Calculations on an In atom (bonded to 6 O; 3.74 Å from the defect) at an O vacancy (charge +2; the missing O was bonded to 1 In and 2 Ga; nearest metals Ga at 2.6 Å, In at 2.7 Å, In at 2.9 Å, Ga at 2.9 Å and Ga at 3.5 Å) in amorphous In-Ga oxide (In:Ga = 2:1) with HSE06 on r2SCAN geometries (remark: such values missed their lab check, which had only other elements; a learned potential made the glass; includes a lasting rearrangement of the glass) yield a quadrupole coupling C_Q of ¹¹⁵In of 168 MHz.
Calculations on an In atom (bonded to 6 O at 2.10 to 2.45 Å) in amorphous In-Ga mixed oxide with a molar In-to-Ga ratio of 1:1 (non-defective cell, melt-quench realization 5) with r2SCAN with semicore states (remark: such values missed their lab check, which had only other elements; a learned potential made the glass; the sign means little, as η is near 1) yield a quadrupole coupling C_Q of ¹¹⁵In of -228 MHz.
Calculations on an In atom (bonded to 5 O; 3.75 Å from the defect) at interstitial H (charge -1; as H on metal; nearest metals Zn at 1.7 Å, In at 1.9 Å, Zn at 2.6 Å, In at 3.2 Å and In at 3.3 Å) in amorphous In-Ga-Zn oxide (In:Ga:Zn = 5:1:3) with HSE06 on r2SCAN geometries (remark: such values missed their lab check, which had only other elements; a learned potential made the glass; usually not the lowest form at this charge; includes a lasting rearrangement of the glass) yield a quadrupole coupling C_Q of ¹¹⁵In of -392 MHz.
Calculations on an In atom (bonded to 5 O at 2.10 to 2.40 Å) in amorphous In-Ga oxide (In:Ga = 1:5) (defect-free, quenched sample 4) with r2SCAN with semicore states (remark: such values missed their lab check, which had only other elements; a learned potential made the glass) yield a quadrupole coupling C_Q of ¹¹⁵In of 240 MHz.